Calculated properties

Crystal  Case  Theory  Remark  net Ni growth per cycle at 200 °C [atoms/nm²]  net Si growth per cycle at 200 °C [atoms/nm²]
thermal ALD of NiSi on Ni/Si-terminated NiSi(111) from Ni(dmap)2, then Si2H6  doses: 10 Pa for 2 s then 100 Pa for 10 s, with 5 s purges, dmap: 1-dimethylamino-2-propoxide  a mean-field microkinetic model on rev-vdW-DF2 (worse than guessing on published processes)  this model missed its lab check; the precursor already loosens a ligand as it lands; the model has no sink for the precursor's carbon, so any that stays limits growth; saturation is unsure, as dense layers rebuild the surface; no growth of NiSi, with solid C favoured; that may be false, as this functional puts deposition too far uphill; not yet steady  0.0060  0.012